First-principles data

Q: What does HSE06 give for a (111)-oriented EuPd3 surface (Pm-3m) (thickness t = 7.1 Å) (remark: doubtful)?
A: The mean density of states in a window of roughly ±0.2 eV centred on EF is 0.365 states/eV per atom.

Q: What does OFR2 give for the (010) surface of Sr2ZnAl3 (Cm) (9.4 Å film)?
A: The mean density of states in a window of roughly ±0.2 eV centred on EF is 0.719 states/eV per atom.

Task: estimate the PBEsol result for a (10-11)-oriented Pd8AuSn6 surface (R-3) (thickness t = 12.4 Å).
Answer: mean density of states in a window of roughly ±0.2 eV centred on EF 0.444 states/eV per atom

Task: estimate the LDA result for a (110)-oriented MoNi2Zn surface (P4/mmm) (thickness t = 9.3 Å).
Answer: mean density of states in a window of roughly ±0.2 eV centred on EF 0.777 states/eV per atom

Q: What does r²SCAN give for a (100) film of Mg2LaZn2 (about 9 Å thick (on the ordered crystal's own axes))?
A: The mean density of states in a window of roughly ±0.2 eV centred on EF is 0.761 states/eV per atom.

Q: What does MS-B86bl give for a 2D form of TaCoTe5 (Cmcm) (1 monolayer)?
A: The mean density of states in a window of roughly ±0.2 eV centred on EF is 0.490 states/eV per atom.

Q: What does HSE06 give for the (010) surface of Fe5As (Cmmm) (17.8 Å film)?
A: The mean density of states in a window of roughly ±0.2 eV centred on EF is 0.362 states/eV per atom, the DOS spin polarization near EF is -19.26 % and the largest local magnetic moment (spin contribution) is 3.268 μB.

Q: What does HSE12s give for a (10-10)-oriented MoPd2Au2 surface (P-3m1) (thickness t = 4.8 Å)?
A: The mean density of states in a window of roughly ±0.2 eV centred on EF is 0.341 states/eV per atom.